Br9 K2 Nb3 (C2/m, no. 12) by r2SCAN+rVV10 → V/N 28.9 Å3/atom
Ba4 Ir1 O10 Ti2 (Cmce, no. 64) by DFT (r2SCAN) → logarithmic derivative of the magnetic moment with respect to volume 0.03, incompressibility K 103 GPa
Ba2 F6 V1 (P2_1/c, no. 14) by r2SCAN+U → bulk modulus K 40 GPa
Au2 V3 (I4/mmm, no. 139) by DFT (r2SCAN) → largest local spin moment inside an integration sphere 1.48 μB
Ba1 Ir1 Sr3 (Cmcm, no. 63) by r2SCAN+rVV10 → Bader volume averaged over Ba sites 44.8 Å^3, Bader volume averaged over Sr sites 42.8 Å^3, Bader volume averaged over Ir sites 54.7 Å^3
chromium(II) bromide (CrBr2) (C2/m, no. 12) by r2SCAN+U+rVV10 → average QTAIM charge of Cr 1.26 e, average QTAIM charge of Br -0.63 e
As1 Ca1 Pt5 (P4/mmm, no. 123) by DFT (r2SCAN) → ε′(633 nm) 3.9, Im(ε) at 633 nm 30
Co1 Cs2 F12 Pd3 (P-1, no. 2) by r2SCAN+U → electric field gradient V_zz at Cs -3.87 ×10²¹ V/m², Cs-site field-gradient asymmetry parameter 0.11, absolute value of the nuclear quadrupole coupling constant of cesium 0.321 MHz, frequency of the uppermost Cs NQR line 0.069 MHz, electric field gradient V_zz at Co -8.51 ×10²¹ V/m², Co-site field-gradient asymmetry parameter 0.71
Ag1 Ba2 In2 (C2/m, no. 12) by DFT (r2SCAN) → E_f -0.45 eV atom⁻¹
Ir2 Pd1 Y4 (R-3m, no. 166) by DFT (r2SCAN) → bulk modulus K 102 GPa
Rb2KAmCl6 (R-3m) by r2SCAN+rVV10 → calculated band gap 0.67 eV
In6GaBi2 (C2/m) by r2SCAN+rVV10 → Bader volume averaged over In sites 26.0 Å^3, Bader volume averaged over Ga sites 22.3 Å^3, Bader volume averaged over Bi sites 32.9 Å^3